Fe2Li3O6Rh (C2/m) was studied in DFT-HSE06, where its calculated Eg equals 2.95 eV.

C16H14Cu2I2S2 (P-1) was studied in DFT-HSE06, where its calculated Eg equals 3.69 eV.

Within DFT-HSE06, Ag5Cl8 (C2/m) is found to have a calculated Eg of 0.00 eV.

Rb2S4SrU (P2/m) was studied in DFT-HSE06, where its calculated Eg equals 2.57 eV.

Within DFT-r2SCAN, S3ScZr (P21/m) is found to have a calculated Eg of 0.00 eV.

C3Cr4Si3Zr2 (C2/c) was studied in DFT-HSE06, where its calculated Eg equals 0.00 eV.

Within DFT-HSE06, S2SiSr2Te2 (P21/m) is found to have a calculated Eg of 1.72 eV.

Ga5P3Te3 (Pmm2) was studied in DFT-HSE06, where its calculated Eg equals 0.33 eV.

Within DFT-r2SCAN, AgAu2Ba (R-3m) is found to have a calculated Eg of 0.00 eV.

Within DFT-HSE06, N3PTi4 (P63/mmc) is found to have a calculated Eg of 0.00 eV.

Pt4BiP (C2/m) was studied in DFT-HSE06, where its calculated Eg equals 0.00 eV.

Within DFT-HSE06, FeO12P4 (C2/c) is found to have a calculated Eg of 0.34 eV.

Within DFT-HSE06, AsHfSe (Immm) is found to have a calculated Eg of 0.00 eV.

C11H17NO3 (P1) was studied in DFT-HSE06, where its calculated Eg equals 5.77 eV.

Within DFT-r2SCAN, Ca2Pt3RhSi4 (P-4m2) is found to have a calculated Eg of 0.00 eV.

Within DFT-HSE06, MnRuIrSn (F-43m) is found to have a calculated Eg of 0.00 eV.